trigonal TiW₃Si₂C₆ in P31m / DFT-LDA (remark: doubtful: it includes the strain energy of another functional's geometry) / enthalpy of mixing ΔH_mix from the P3m1 end members WSiC₂ and WTiC₂: 244.8 meV per atom
hexagonal Ti₂W₃SiC₆ in P6̄2m / DFT-LDA (remark: doubtful: it includes the strain energy of another functional's geometry) / enthalpy of mixing ΔH_mix from the P3m1 end members WSiC₂ and WTiC₂: 36.06 meV per atom